Simulation summary

[PBEsol] YbAl3 in Pm-3m, (311) surface, 7.6 Å film: density of states N(E) averaged over approximately E_F ± 0.2 eV = 0.842 states/eV per atom
[PBEsol] Ca1 La1 Si2(001) in Cmcm, 16.4 Å film: density of states N(E) averaged over approximately E_F ± 0.2 eV = 0.548 states/eV per atom